formula, symmetry, case, theory, mean outward NN displacement Δr around the defect [angstrom], maximum host-atom displacement [angstrom]
Nb2ScBa3O9, P-3m1, "neutral V_Ba (site 2 of 2), 45-atom host supercell", DFT (r2SCAN), 0.076, 0.088
Ga6V6Hf, Immm, "neutral Hf_V (site 2 of 2), 26-atom host supercell", DFT (r2SCAN), 0.088, 0.192